| Crystal | System | Functional | Remark | Lower limit of log10(uptake rate on oxidized Mo / uptake rate on SiO2) at 150 °C | Lower limit of log10(uptake rate on oxidized Mo / uptake rate on SiO2) at 250 °C | Upper limit of lg(R_Mo,ox/R_SiO2) at T = 150 °C | Upper limit of lg(R_Mo,ox/R_SiO2) at T = 250 °C |
|---|---|---|---|---|---|---|---|
| amorphous MoO3 with 4.1 OH per nm² (a model of molybdenum's native oxide) versus amorphous SiO2 with 4.1 OH per nm² | initial uptake of trichloro(cyclopentadienyl)hafnium with no inhibitor, precursor at 10 Pa | transition-state theory on r2SCAN+rVV10 (no better than guessing on published processes) | this method missed its lab check on sticking probabilities; first steps on ideal surfaces, not a film's selectivity; one patch of a glass that a learned potential made; the limits are for a further step that takes 1 s or no time; the slab has a lower form; this approach missed its lab check on selectivity; uptake on SiO2 may be too low | -1.2 | -0.3 | 0.9 | 0.9 |